Computed values

Crystal & Symmetry & Case & Method & Remark & Result \\
\hline
ZnTlAlSe₃Te & P1 & (001) plane strained biaxially by -1% & DFT-PBEsol & without LO-TO splitting & top optical phonon 351 cm⁻¹ \\
WAg₅ & R32 & - & SOGGA & - & energy of formation 0.57 eV per atom \\
SiC & Imm2 & (001) plane strained biaxially by -1.5% & DFT-r2SCAN & - & energy relative to the unstrained cell 8.614 meV/atom; mean in-plane stress, positive in tension -8.244 GPa \\
BaAg₂P₂ & I4/mmm & - & MS1 & - & energy of formation -0.44 eV per atom \\
Na₂CdCl₄ & Cmmm & - & PBEsol+D3(BJ) & - & volume 23.3 Å³ per atom \\
TaAs₂ & P4/nmm & - & DFT-PBEsol & - & lowest optical phonon at the zone centre (negative if imaginary) 100.7 cm⁻¹ \\
CoNi₂Pd & R3̄m & - & rev-vdW-DF2 & doubtful: it includes the strain energy of another functional's geometry & energy of formation 0.06 eV per atom \\
Al₅As₄Sb & I4̄ & +0.8% [001] uniaxial strain & DFT-r2SCAN & without LO-TO splitting & top optical phonon 350 cm⁻¹ \\